First-principles data

When 3R-WS2 (space group R3m, no. 160) (+1.5% uniaxial strain parallel to [1-100]) is calculated with HSE06+D3, the avg. transverse strain εT is -0.352 %.
We ran HSE06 hybrid DFT on In3B3PSb5 (space group Pmm2) and found that its density of electronic states g(E) within roughly 0.4 eV on either side of the Fermi level is 0.244 states/eV per atom.